{"compound": "(Gd, Ce)-codoped HfO2 in the antipolar Pbca structure (6.25% and 3.12% cation substitution, respectively, with compensating vacancies at 1.56% of O sites)", "system": "stress-free, one quasi-random Hf29Gd2CeO63 cell", "method": "r2SCAN+rVV10", "remark": "not checked against measurements", "energy relative to the polar o-phase (Pca2_1) [meV per formula unit]": -10.5}
{"compound": "vacancy-compensated Cd-doped Hf0.5Zr0.5O2 in the antipolar Pbca structure, 3.12% Cd on cation sites, 1.56% V_O on O sites", "system": "stress-free, one quasi-random Zr16Hf15CdO63 cell", "method": "DFT (LDA)", "remark": "not checked against measurements", "energy relative to the polar o-phase (Pca2_1) [meV per formula unit]": -13.5}
{"compound": "antipolar orthorhombic (Pbca) ZrO2 with Bi on 12.5% of the cation sites and compensating vacancies on 3.12% of the O sites", "system": "stress-free, one quasi-random Zr28Bi4O62 cell", "method": "HSE06 on r2SCAN+rVV10 geometries", "remark": "not checked against measurements", "energy relative to the polar o-phase (Pca2_1) [meV per formula unit]": 11.1}
{"compound": "m-ZrO2 (P21/c) with Ce on 6.25% of cation sites, layered dopant ordering in contiguous cation planes normal to the polar-phase c axis", "system": "stress-free, Zr30Ce2O64 cell", "method": "DFT (LDA)", "remark": "not checked against measurements", "energy relative to the polar o-phase (Pca2_1) [meV per formula unit]": -23.4}
{"compound": "HfO2 in the orthorhombic Pbcn structure with 9.38% Cd on the cation sublattice and 4.69% charge-compensating vacancies on the O sublattice", "system": "stress-free, one quasi-random Hf29Cd3O61 cell", "method": "HSE06 on r2SCAN+rVV10 geometries", "remark": "not checked against measurements", "energy relative to the polar o-phase (Pca2_1) [meV per formula unit]": 96.1}
{"compound": "antipolar orthorhombic (Pbca) HfO2 with Zr on 75% of the cation sites, with the dopants filling adjacent cation planes in turn, normal to the polar phase's a axis", "system": "stress-free, Zr24Hf8O64 cell", "method": "DFT (r2SCAN)", "remark": "not checked against measurements", "energy relative to the polar o-phase (Pca2_1) [meV per formula unit]": -11.6}
{"compound": "monoclinic (P21/c) HfO2 with Ta on 12.5% of the cation sites and N on 6.25% of the anion sites", "system": "stress-free, one quasi-random Hf28Ta4O60N4 cell", "method": "DFT (LDA)", "remark": "not checked against measurements", "energy relative to the polar o-phase (Pca2_1) [meV per formula unit]": -65.2}
{"compound": "Hf0.5Zr0.5O2 in the tetragonal P42/nmc structure with Al replacing 6.25% of the cations, charge-balanced by vacancies on 1.56% of the O sites", "system": "stress-free, one quasi-random Hf15Zr15Al2O63 cell", "method": "DFT-PBEsol", "remark": "the same calculation in r2SCAN+rVV10 missed its lab check", "energy relative to the polar o-phase (Pca2_1) [meV per formula unit]": 15.1}
{"compound": "m-ZrO2 (P21/c) with Ce on 12.5% of cation sites, layered dopant ordering in contiguous cation planes normal to the polar-phase c axis", "system": "stress-free, Zr28Ce4O64 cell", "method": "HSE06 on r2SCAN+rVV10 geometries", "remark": "not checked against measurements", "energy relative to the polar o-phase (Pca2_1) [meV per formula unit]": -35.8}
{"compound": "(Y, Ce)-codoped ZrO2 in the antipolar Pbca structure (6.25% and 3.12% cation substitution, respectively, with compensating vacancies at 1.56% of O sites)", "system": "stress-free, one quasi-random Zr29Y2CeO63 cell", "method": "HSE06 on r2SCAN+rVV10 geometries", "remark": "not checked against measurements", "energy relative to the polar o-phase (Pca2_1) [meV per formula unit]": -3.0}
{"compound": "ZrO2 in the tetragonal P42/nmc structure with Co replacing 6.25% of the cations, charge-balanced by vacancies on 3.12% of the O sites", "system": "stress-free, one quasi-random Zr30Co2O62 cell", "method": "DFT (LDA)", "remark": "the same calculation in r2SCAN+rVV10 missed its lab check", "energy relative to the polar o-phase (Pca2_1) [meV per formula unit]": -32.4}
{"compound": "m-Hf0.5Zr0.5O2 (space group P21/c) with substitutional Gd at 3.12% and Ga at 3.12% of cation sites plus charge-compensating vacancies at 1.56% of O sites", "system": "stress-free, one quasi-random Hf15Zr15GdGaO63 cell", "method": "r2SCAN+rVV10", "remark": "not checked against measurements", "energy relative to the polar o-phase (Pca2_1) [meV per formula unit]": -30.6}
{"compound": "non-polar orthorhombic (Pbcn) HfO2 with Ni on 6.25% of the cation sites and compensating vacancies on 3.12% of the O sites", "system": "stress-free, one quasi-random Hf30Ni2O62 cell", "method": "r2SCAN+rVV10", "remark": "not checked against measurements", "energy relative to the polar o-phase (Pca2_1) [meV per formula unit]": 88.0}
{"compound": "monoclinic (P21/c) HfO2 with Sc on 6.25% of the cation sites and compensating vacancies on 1.56% of the O sites", "system": "stress-free, one quasi-random Hf30Sc2O63 cell", "method": "DFT-PBEsol", "remark": "not checked against measurements", "energy relative to the polar o-phase (Pca2_1) [meV per formula unit]": -60.6}
{"compound": "monoclinic (P21/c) ZrO2 with Si on 6.25% of the cation sites, with the dopants filling adjacent cation planes in turn, normal to the polar phase's b axis", "system": "stress-free, Zr30Si2O64 cell", "method": "r2SCAN+rVV10", "remark": "not checked against measurements; the monoclinic phase is strongly distorted", "energy relative to the polar o-phase (Pca2_1) [meV per formula unit]": -39.0}
{"compound": "vacancy-compensated Ba-doped ZrO2 in the antipolar Pbca structure, 9.38% Ba on cation sites, 4.69% V_O on O sites", "system": "stress-free, one quasi-random Zr29Ba3O61 cell", "method": "r2SCAN+rVV10", "remark": "not checked against measurements; the polar phase is strongly distorted", "energy relative to the polar o-phase (Pca2_1) [meV per formula unit]": -5.4}
{"compound": "monoclinic (P21/c) Hf0.5Zr0.5O2 with Mn on 9.38% of the cation sites and compensating vacancies on 4.69% of the O sites", "system": "stress-free, one quasi-random Zr15Hf14Mn3O61 cell", "method": "r2SCAN+rVV10", "remark": "not checked against measurements", "energy relative to the polar o-phase (Pca2_1) [meV per formula unit]": -29.6}
{"compound": "ZrO2 in the tetragonal P42/nmc structure with Al replacing 6.25% of the cations, charge-balanced by vacancies on 1.56% of the O sites", "system": "stress-free, one quasi-random Zr30Al2O63 cell", "method": "HSE06 on r2SCAN+rVV10 geometries", "remark": "the same calculation in r2SCAN+rVV10 missed its lab check", "energy relative to the polar o-phase (Pca2_1) [meV per formula unit]": 3.8}
{"compound": "monoclinic P21/c ZrO2 co-doped with In (6.25%) and Nb (6.25%) on the cation sublattice", "system": "stress-free, one quasi-random Zr28In2Nb2O64 cell", "method": "DFT-PBEsol", "remark": "not checked against measurements", "energy relative to the polar o-phase (Pca2_1) [meV per formula unit]": -44.7}
{"compound": "P42/nmc HfO2 with 50 cation% Zr layered plane by plane into adjacent cation planes normal to the polar phase's b-axis", "system": "stress-free, Hf16Zr16O64 cell", "method": "HSE06 on r2SCAN+rVV10 geometries", "remark": "the same calculation in r2SCAN+rVV10 missed its lab check", "energy relative to the polar o-phase (Pca2_1) [meV per formula unit]": 54.3}
{"compound": "vacancy-compensated In-doped HfO2 in the antipolar Pbca structure, 18.8% In on cation sites, 4.69% V_O on O sites", "system": "stress-free, one quasi-random Hf26In6O61 cell", "method": "r2SCAN+rVV10", "remark": "not checked against measurements", "energy relative to the polar o-phase (Pca2_1) [meV per formula unit]": -5.6}
{"compound": "Ti-doped orthorhombic Pbcn HfO2 with 25% of cation sites doped", "system": "stress-free, one quasi-random Hf24Ti8O64 cell", "method": "r2SCAN+rVV10", "remark": "not checked against measurements", "energy relative to the polar o-phase (Pca2_1) [meV per formula unit]": -15.7}
{"compound": "tetragonal ZrO2 (P42/nmc) whose O sites are 3.12% vacant, uncompensated", "system": "stress-free, Zr32O62 cell", "method": "HSE06 on r2SCAN+rVV10 geometries", "remark": "the same calculation in r2SCAN+rVV10 missed its lab check", "energy relative to the polar o-phase (Pca2_1) [meV per formula unit]": 23.3}
{"compound": "ZrO2 with the monoclinic P21/c structure, Ga acceptors on 6.25% of the cation sublattice, O-site vacancies (1.56%) providing charge compensation", "system": "stress-free, one quasi-random Zr30Ga2O63 cell", "method": "DFT (LDA)", "remark": "not checked against measurements", "energy relative to the polar o-phase (Pca2_1) [meV per formula unit]": -30.8}
{"compound": "Ga,F-codoped t-ZrO2 (P42/nmc) with 12.5% Ga on the cation sublattice and 6.25% F on the anion sublattice", "system": "stress-free, one quasi-random Zr28Ga4O60F4 cell", "method": "r2SCAN+rVV10", "remark": "this method missed its lab check", "energy relative to the polar o-phase (Pca2_1) [meV per formula unit]": -11.5}
{"compound": "ZrO2 in the tetragonal P42/nmc structure with Dy replacing 18.8% of the cations, charge-balanced by vacancies on 4.69% of the O sites", "system": "stress-free, one quasi-random Zr26Dy6O61 cell", "method": "DFT (r2SCAN)", "remark": "the same calculation in r2SCAN+rVV10 missed its lab check; the polar phase is strongly distorted; a more distorted form of the stress-free polar phase is lower; the tetragonal cell has distorted in this method; nearer to cubic than to tetragonal", "energy relative to the polar o-phase (Pca2_1) [meV per formula unit]": -66.3}
{"compound": "HfO2 in the tetragonal P42/nmc structure with Lu replacing 6.25% of the cations, charge-balanced by vacancies on 1.56% of the O sites", "system": "stress-free, one quasi-random Hf30Lu2O63 cell", "method": "HSE06 on r2SCAN+rVV10 geometries", "remark": "the same calculation in r2SCAN+rVV10 missed its lab check", "energy relative to the polar o-phase (Pca2_1) [meV per formula unit]": 43.8}
{"compound": "tetragonal Sr:ZrO2 (space group P42/nmc) with 6.25% Sr on the cation sublattice, 3.12% compensating vacancies on the O sublattice and sequential dopant filling of adjacent cation layers perpendicular to the polar phase's c axis", "system": "stress-free, Zr30Sr2O62 cell", "method": "HSE06 on r2SCAN+rVV10 geometries", "remark": "the same calculation in r2SCAN+rVV10 missed its lab check; the tetragonal cell is distorted, and is tetragonal only on average", "energy relative to the polar o-phase (Pca2_1) [meV per formula unit]": -16.8}
{"compound": "P42/nmc HfO2 containing 3.12 cation% Al, 3.12 cation% Gd and compensating vacancies on 1.56% of O sites", "system": "stress-free, one quasi-random Hf30AlGdO63 cell", "method": "DFT (LDA)", "remark": "the same calculation in r2SCAN+rVV10 missed its lab check; the tetragonal cell is distorted, and is tetragonal only on average", "energy relative to the polar o-phase (Pca2_1) [meV per formula unit]": 14.1}
{"compound": "Ta,N-codoped t-ZrO2 (P42/nmc) with 12.5% Ta on the cation sublattice and 6.25% N on the anion sublattice", "system": "stress-free, one quasi-random Zr28Ta4O60N4 cell", "method": "DFT (r2SCAN)", "remark": "the same calculation in r2SCAN+rVV10 missed its lab check", "energy relative to the polar o-phase (Pca2_1) [meV per formula unit]": 30.2}
{"compound": "Ti-doped orthorhombic Pbcn HfO2 with 3.12% of cation sites doped", "system": "stress-free, one quasi-random Hf31TiO64 cell", "method": "DFT-PBEsol", "remark": "not checked against measurements", "energy relative to the polar o-phase (Pca2_1) [meV per formula unit]": 53.3}
{"compound": "tetragonal (P42/nmc) HfO2 with Y on 6.25% of the cation sites, compensating vacancies on 1.56% of the O sites and uncompensated vacancies on 3.12% of the O sites", "system": "stress-free, one quasi-random Hf30Y2O61 cell", "method": "r2SCAN+rVV10", "remark": "this method missed its lab check; an electronic state is unsure", "energy relative to the polar o-phase (Pca2_1) [meV per formula unit]": 24.2}